HfC (space group P63/mmc) by r2SCAN meta-GGA → ΔHf -0.80 eV atom⁻¹; vs experiment: HfC (cubic face-centered, Fm-3m): formation enthalpy -55 kcal/mol
NiRhBi4(110) slab (space group P2/m), sites: 1 by RPA, on RPBE's structures → oxygen adsorption energy in the random phase approximation 1.25 eV, OH adsorption energy (RPA) 0.74 eV, adsorption energy difference (O minus OH) in the random phase approximation 0.51 eV
Re2AlB2 (space group Cmmm) by r2SCAN meta-GGA → magnetic moment per atom 0.00 μ_B/atom
Ac2Pd6Si (space group Pmmn) by DFT-LDA → ΔHf -0.85 eV atom⁻¹
PtCu(10-10) slab (space group P-6m2) by r2SCAN meta-GGA → specific surface energy 1.75 J/m2
Mg2CdZn2S5 (space group Pmm2) by r2SCAN meta-GGA → magnetic moment per atom 0.00 μ_B/atom
BaSr2Ge4Se (space group I4/mcm) by r2SCAN+rVV10 → calculated density 5.00 g/cm3, decomposition energy ΔEd (compound minus competing phases) 15 meV per atom, cohesive energy per atom 4.18 eV atom⁻¹
CaFe4(AsO4)2(SO4)4 (space group P1), neutral O vacancy, O-rich by r2SCAN+rVV10 → defect formation enthalpy ΔHf 2.06 eV
CoNbO4 (space group C2/m) by r2SCAN meta-GGA → calculated density 5.10 g/cm3, decomposition energy ΔEd (compound minus competing phases) 38 meV per atom, cohesive energy per atom 5.95 eV atom⁻¹
V3O (space group C2/m) by DFT (PBEsol) → shear modulus 113 GPa, Young modulus 293 GPa
BaLaCuS3 (space group Pnma) by r2SCAN meta-GGA → calculated density 5.07 g/cm3, decomposition energy ΔEd (compound minus competing phases) -52 meV per atom, cohesive energy per atom 5.12 eV atom⁻¹
Rb2MgSb4O12 (space group R-3) by HSE06 hybrid DFT → calculated smallest direct gap 4.44 eV
Ir3PdSb4 (space group P63/mmc) by r2SCAN meta-GGA → V/N 19.8 Å³ per atom
Mg7HfSn7GeF48 (space group R3) by r2SCAN meta-GGA → V/N 13.8 Å³ per atom
Li5Ba6Cu5MgGe4Si2S24 (space group P1), substitutional P on the S site by the study of a defect (r2SCAN, along one configuration coordinate) → defect Huang-Rhys factor S 5.4
RbKHfO2(O2) (space group P-1), no spin by r2SCAN meta-GGA → calculated density 5.04 g/cm3, cohesive energy per atom 5.09 eV atom⁻¹
CaNi2Ga (space group Pmma) by RPA on RPBE's orbitals, for r2SCAN's lowest face → γ_RPA 0.74 J/m2
Ge2Te3(10-13) slab (space group P-31m) by r2SCAN+rVV10 → workfunction 4.88 eV
Tb4TaAl12 (space group Im-3m) by r2SCAN meta-GGA → calculated density 5.68 g/cm3, decomposition energy ΔEd (compound minus competing phases) 119 meV per atom, D(EF) 0.28 per eV per atom
GaZr4N4 (space group P4mm) by r2SCAN meta-GGA → K0 185 GPa
Sr9C28O6 (space group P-3) by r2SCAN+rVV10 → calculated bandgap 0.00 eV
Ti7N8 (space group Cmmm) by r2SCAN meta-GGA → area-averaged γ of the equilibrium crystal shape (ECS) 1.23 J/m2, relative area of the most exposed facet family in the Wulff construction 72 %, Wulff shape flatness 1, elongation of the equilibrium crystal shape 1.26, sphericity of the Wulff shape 0.80, formation energy E_f of 5 nm NPs -1.713 eV atom⁻¹
orthorhombic CrVO4 (space group Cmcm), face: (0 1 0) by r2SCAN+U → overpotential for the oxygen evolution reaction (OER) 1.66 V, free energy change from *OH to *O 0.91 eV, free energy of adsorption ΔG_ads of OH 0.54 eV
Ba3SiTe5 (space group I4/mcm) by HSE06 hybrid DFT → calculated smallest direct gap 0.97 eV